First-principles data

With RPBE, we obtain for CH₂ on unpassivated CoSi₂(111), Si-Co-Si trilayer-terminated (coverage 0.91 per nm², intact) (remark: not checked against measurements) an adsorbate binding energy E_b (more negative = stronger binding) of -3.98 eV.

With optB88-vdW//rev-vdW-DF2, we obtain for Al(CH₃)ClI* on γ-TiAl(110) with Al termination (remark: the same calculation in rev-vdW-DF2 missed its lab check; some starts fell apart, so it may be short-lived) an adsorption energy ΔE_ads (exothermic negative) of -1.82 eV and a formation energy referenced to solid Al and gas-phase CH₄, HCl, HI and H₂ of -3.46 eV.

Calculations on PO(OMe)3 adsorbed on bare Cu(111) (coverage 1.14 per nm², intact) with vdW-DF2 (remark: the same calculation in r2SCAN+rVV10 missed its lab check) yield an adsorbate binding energy E_b (more negative = stronger binding) of -0.64 eV.

Calculations on ClF₃ on the 2×1 reconstructed Si(100) surface terminated by one Cl per dimer atom (coverage 0.85 per nm², intact) with RPBE-D3//r²SCAN+rVV10 (remark: not checked against measurements; at best metastable, as a reacted form is lower in r2SCAN+rVV10) yield an adsorbate binding energy E_b (more negative = stronger binding) of -0.13 eV.

With ωB97M-V//r²SCAN+rVV10, we obtain for adsorbed Cr(CO)₆ on TMS-capped α-cristobalite SiO₂(101), 2.4 O-TMS/nm² and 2.4 OH/nm² (coverage 0.61 per nm², intact) (remark: not checked against measurements; one of several forms of this termination) an adsorbate binding energy E_b (more negative = stronger binding) of -0.50 eV.

Calculations on SiH2Cl2 adsorbed on bare Mo(110) (coverage 0.89 per nm², intact) with vdW-DF2 (remark: the same calculation in r2SCAN+rVV10 missed its lab check; at best metastable, as a reacted form is lower in r2SCAN+rVV10) yield an adsorbate binding energy E_b (more negative = stronger binding) of -1.43 eV.

With RPBE-D3//r²SCAN+rVV10, we obtain for H₂O on the unhydroxylated, clean rutile TiO₂(110) slab (coverage 0.87 per nm², intact) (remark: depends on the slab's thickness) an adsorbate binding energy E_b (more negative = stronger binding) of -0.85 eV.

Calculations on clean NiSi(010) with adsorbed CF₃, face indexed in Pnma with b the shortest axis (coverage 0.89 per nm², intact) with r²SCAN+rVV10 (remark: not checked against measurements; the thin slab distorts; the surface is metastable, as it has a lower form; at best metastable, as a reacted form is lower in r2SCAN+rVV10) yield an adsorbate binding energy E_b (more negative = stronger binding) of -2.71 eV.

With rev-vdW-DF2//r²SCAN+rVV10, we obtain for pyridine adsorbed on aminated monoclinic HfO2(001), with 3.8 bridging NH2 and 3.8 bridging OH per nm² (coverage 0.95 per nm², intact) (remark: not checked against measurements; the surface is metastable, as it has a lower form) an adsorbate binding energy E_b (more negative = stronger binding) of -0.73 eV.

Calculations on CF₃COOH on the diamond (100) (2×1) reconstructed surface with each dimer atom capped by one H (coverage 0.99 per nm², intact) with ωB97M-V//r²SCAN+rVV10 (remark: not checked against measurements) yield an adsorbate binding energy E_b (more negative = stronger binding) of -0.38 eV.

With r²SCAN+rVV10//rev-vdW-DF2, we obtain for SiH₃F adsorbed on Si-terminated t-WSi₂(112) (remark: the same calculation in rev-vdW-DF2 missed its lab check) an adsorption energy ΔE_ads (exothermic negative) of -0.29 eV and a formation energy (gas-phase references: HF, SiH₄, H₂) of -1.45 eV.

With ωB97M-V//r²SCAN+rVV10, we obtain for trisilylamine adsorbed on hydroxylated α-Al2O3(0001), with 15.3 bridging OH per nm² (coverage 0.73 per nm², intact) (remark: not checked against measurements) an adsorbate binding energy E_b (more negative = stronger binding) of -0.66 eV.

Calculations on H2S adsorbed on hydroxylated bixbyite Y2O3(111), with 3.1 bridging OH per nm² (coverage 0.52 per nm², intact) with HSE06-D3//r²SCAN+rVV10 (remark: not checked against measurements; at best metastable, as a reacted form is lower in r2SCAN+rVV10) yield an adsorbate binding energy E_b (more negative = stronger binding) of -0.73 eV.

Calculations on SiI₃OCH₃ adsorbate on TaSi₂(101̄2), Si-terminated with rev-vdW-DF2 (remark: this method missed its lab check) yield an adsorption energy ΔE_ads (exothermic negative) of -0.70 eV and a formation energy with respect to gaseous CH₄, H₂O, SiH₄, HI and H₂ of -2.47 eV.

With optB88-vdW//rev-vdW-DF2, we obtain for AlCpCl2 adsorbed on Al/Sc-terminated Al3Sc(111) (remark: the same calculation in rev-vdW-DF2 missed its lab check; some starts fell apart, so it may be short-lived) an adsorption energy ΔE_ads (exothermic negative) of -2.04 eV and a formation energy ΔE_f with respect to solid aluminum and gaseous CH₄, HCl and H₂ of 1.39 eV.

Calculations on EtSH adsorbed on amorphous InGaZnO4 with 6.9 OH per nm² (coverage 0.86 per nm², intact) with HSE06-D3//r²SCAN+rVV10 (remark: not checked against measurements; one small patch, and a learned potential made the glass; the surface is metastable, as it has a lower form) yield an adsorbate binding energy E_b (more negative = stronger binding) of -0.78 eV.

With rev-vdW-DF2, we obtain for SiCl₃N(CH₃)₂ on Si-terminated MnP-type RhSi(011), axes b < a < c (remark: this method missed its lab check) an adsorption energy ΔE_ads (exothermic negative) of -1.01 eV and a formation energy with respect to gaseous CH₄, NH₃, SiH₄, HCl and H₂ of -2.10 eV.

Calculations on dicobalt hexacarbonyl tert-butylacetylene adsorbed on fluorinated monoclinic ZrO2(-111), with 18.0 F per nm² (coverage 0.75 per nm², intact) with rev-vdW-DF2//r²SCAN+rVV10 (remark: not checked against measurements; the surface is metastable, as it has a lower form) yield an adsorbate binding energy E_b (more negative = stronger binding) of -0.66 eV.

Calculations on surface-bound SiHBr₃ on (210)-oriented TiSi (silicon termination, axial lengths b < c < a) with rev-vdW-DF2 (remark: this method missed its lab check; some starts fell apart, so it may be short-lived) yield an adsorption energy ΔE_ads (exothermic negative) of -1.80 eV and a formation energy (gas-phase references: HBr, SiH₄, H₂) of -4.09 eV.

With RPBE-D3//r²SCAN+rVV10, we obtain for AlMe3 adsorbed on AlN(0001), with three F for every four top Al atoms (coverage 1.00 per nm², intact) (remark: not checked against measurements; the slab has an unscreened polarization field; counts from the monomer, though the vapour can be largely dimers; a bond of the surface opens) an adsorbate binding energy E_b (more negative = stronger binding) of -2.95 eV.

With rev-vdW-DF2//r²SCAN+rVV10, we obtain for MoCl₅ on an initially clean (110) surface of InP (coverage 0.68 per nm², intact) (remark: the same calculation in r2SCAN+rVV10 missed its lab check; partly dissociated, with a bond stretched by over 18%) an adsorbate binding energy E_b (more negative = stronger binding) of -1.75 eV.

With rev-vdW-DF2//r²SCAN+rVV10, we obtain for SiHMe3 adsorbed on 4H-SiC(0001), with one OH on each top Si atom (coverage 1.02 per nm², intact) (remark: not checked against measurements; an idealized termination) an adsorbate binding energy E_b (more negative = stronger binding) of -0.30 eV.

With RPBE//rev-vdW-DF2, we obtain for WOF₃ adsorbed on the W(110) surface (remark: the same calculation in rev-vdW-DF2 missed its lab check) an adsorption energy ΔE_ads (exothermic negative) of -3.29 eV and a formation energy ΔE_f with respect to solid tungsten and gaseous HF, H₂O and H₂ of -3.46 eV.

Calculations on tBuOH adsorbed on bare TiN(100) (coverage 0.86 per nm², intact) with r²SCAN+rVV10 in VASP (remark: this method missed its lab check) yield an adsorbate binding energy E_b (more negative = stronger binding) of -0.98 eV.

With rev-vdW-DF2, we obtain for MeOH adsorbed on bare Pt(111) (coverage 0.94 per nm², intact) (remark: the same calculation in r2SCAN+rVV10 missed its lab check) an adsorbate binding energy E_b (more negative = stronger binding) of -0.56 eV.

Calculations on EtSH adsorbed on bare NiAl(110) (coverage 1.08 per nm², intact) with rev-vdW-DF2 (remark: the same calculation in r2SCAN+rVV10 missed its lab check) yield an adsorbate binding energy E_b (more negative = stronger binding) of -0.71 eV.

Calculations on CH₃CHCH₂ adsorbed on the Ir(211) surface with RPBE//rev-vdW-DF2 (remark: the same calculation in rev-vdW-DF2 missed its lab check) yield an adsorption energy ΔE_ads (exothermic negative) of -1.10 eV and a reaction energy of formation from gaseous CH₄ and gaseous H₂ of 1.94 eV.

With r²SCAN+rVV10//rev-vdW-DF2, we obtain for Al(CH3CH(CH2)CH3)3 adsorbed on Al-terminated θ-CuAl2(001) precovered with 1.1 acac per nm² (1.83 nm² cell, acac: acetylacetonate) (remark: the same calculation in rev-vdW-DF2 missed its lab check on clean surfaces; the surface itself rearranges) an adsorption energy ΔE_ads (exothermic negative) of -1.65 eV.

Calculations on NH₃ on H-terminated Ge(111), all top-layer Ge dangling bonds capped by H (coverage 0.80 per nm², intact) with HSE06-D3//r²SCAN+rVV10 (remark: not checked against measurements) yield an adsorbate binding energy E_b (more negative = stronger binding) of -0.15 eV.

With rev-vdW-DF2, we obtain for MeSH adsorbed on bare Co(0001) (coverage 1.19 per nm², intact) (remark: the same calculation in r2SCAN+rVV10 missed its lab check; at best metastable, as a reacted form is lower in r2SCAN+rVV10) an adsorbate binding energy E_b (more negative = stronger binding) of -1.18 eV.

Calculations on TaI₃(ads) on nitrogen-terminated ε-TaN(101̄1) with optB88-vdW//rev-vdW-DF2 (remark: the same calculation in rev-vdW-DF2 missed its lab check; some starts fell apart, so it may be short-lived) yield an adsorption energy ΔE_ads (exothermic negative) of -6.68 eV and a reaction energy of formation from solid tantalum, gaseous HI and gaseous H₂ of -6.54 eV.

With RPBE-D3//r²SCAN+rVV10, we obtain for RuCp2 adsorbed on hydroxylated rutile SnO2(110), with 4.7 terminal OH and 4.7 bridging OH per nm² (coverage 0.78 per nm², intact) (remark: not checked against measurements; the gap nearly closes, so it's sensitive to the cell and method; depends on the slab's thickness) an adsorbate binding energy E_b (more negative = stronger binding) of -0.66 eV.